Simulation summary

Au3Ag8, film with its surfaces parallel to the (100) planes, thickness ≈ 9 Å, indexed as {510} in the underlying cubic cell, Zn substituted for the outermost Ag / HSE06 / calculated energy gap: 0.00 eV
(110)-oriented Y2CoAg surface [P4/mmm, No. 123], 4.7-Å-thick slab / HSE06 / calculated energy gap: 0.00 eV
Bi2Sb4SeTe8 [Cm, No. 8] / HSE06+D3 / calculated energy gap: 0.63 eV
HfZr2MoC4 [C2/m], (010) surface, 4.8 Å film / v2-sregTM / calculated energy gap: 0.00 eV
(11-20)-oriented CsAcS2 surface [R-3m, No. 166], 6.6-Å-thick slab / HSE06 / calculated energy gap: 2.55 eV
RhPt3Sb8 [R-3] / SOGGA / calculated energy gap: 0.00 eV
(11-20)-oriented Au2Cu2Sn3Bi surface [P3m1, No. 156], 8.6-Å-thick slab / HSE06 / calculated energy gap: 0.00 eV
CdSn5Te2S4 [C2/m, No. 12] / B3LYP / calculated energy gap: 0.92 eV
(010)-oriented Hf2CrN3 surface [Immm, No. 71], 8.9-Å-thick slab / HSE06 / calculated energy gap: 0.00 eV
Sr2ScBiO6 [R-3, No. 148] / HSE06 / calculated energy gap: 3.67 eV
KTlCdSnTe4 [I222, No. 23] / MS1 / calculated energy gap: 1.33 eV
MgPb2SSe2 [Imm2], (010) surface, 8.8 Å film / HISS / calculated energy gap: 1.40 eV
Fe6BSi2 [P-62m, No. 189] / HSE06 / calculated energy gap: 0.00 eV
TiSn2S6 [R-3, No. 148] / HSE06+D3 / calculated energy gap: 1.14 eV
(100)-oriented SrAuZn3 surface [I4mm, No. 107], 4.3-Å-thick slab / vdW-DF3-opt1 / calculated energy gap: 0.00 eV
Ba4CaZn, film with its surfaces parallel to the (101) planes, thickness t ≈ 8 Å (ordered-cell indices), Sr substitution at the outermost Ba sites / HSE06 / calculated energy gap: 0.00 eV
V3C [Cmcm] / PBEsol / calculated energy gap: 0.00 eV
Sb2TaVO8 [Cm] / PBEsol / calculated energy gap: 1.20 eV
(11-20)-oriented LiBa2AgP2 surface [P-6m2, No. 187], 4.4-Å-thick slab / HSE06 / calculated energy gap: 1.13 eV
Ca2PtP, (010) film, about 9 Å thick (on the ordered crystal's own axes), with Sr for the outermost Ca / HISS / calculated energy gap: 0.00 eV
Cs2Ga3 [I4/mmm], (101) surface, 11.6 Å film / HSE06 / calculated energy gap: 0.00 eV
Ni9Al2Si [P4/mmm, No. 123] / PBEsol / calculated energy gap: 0.00 eV
MnPbTeO6 [P312], (11-20) surface, 10.2 Å film / HSE06 (remark: not the ground state) / calculated energy gap: 2.61 eV
Ca4Cu2S5O [C2/m, No. 12] / HSE06 (remark: doubtful) / calculated energy gap: 0.21 eV
V2MoMn, film with its surfaces parallel to the (110) planes, roughly 8 angstroms thick / HSE06 / calculated energy gap: 0.00 eV
Ca6AuZn5 [Cmmm, No. 65] / HSE06 / calculated energy gap: 0.00 eV
ZrCoBC, film with its surfaces parallel to the (100) planes, approximately 10 Å thick, indexed in the unit cell of the ordered structure / HSE06 / calculated energy gap: 0.00 eV
CsAuTe, film with its surfaces parallel to the (001) planes, ~14 Å thick, outermost Cs replaced by Rb / HSE12s / calculated energy gap: 1.80 eV
Ta3Ga2N [P4132], (001) surface, 5.2 Å film / HSE06 / calculated energy gap: 0.00 eV
VPd [P4/mmm], (110) surface, 7.5 Å film / r²SCAN / calculated energy gap: 0.00 eV
Ba3Zn2P4 [C2/m, No. 12] / HSE06 / calculated energy gap: 0.21 eV
BaBi2O4 [C2/m, No. 12], 2D sheet, 2-layer slab / HISS+SOC / calculated energy gap: 4.15 eV